Within r2SCAN on r2SCAN+rVV10 geometries, a free-standing (001) slab of polar orthorhombic (Pca21) HfO2 with 6 cation layers (polar axis: c, cell area: 26 Å², adsorbed H2O: 3 per face, H⁺ moved from positive to negative face: 1) (remark: not checked against measurements) is found to have a surface energy (mean of both faces, relative to the crystal and free H2O at 0 K) of -0.56 J/m2, an energy relative to the bulk monoclinic (P21/c) phase and free H2O at 0 K of -91.1 meV per cation and an energy of the crystal that it was cut from relative to the bulk monoclinic (P21/c) phase of 61.7 meV per cation.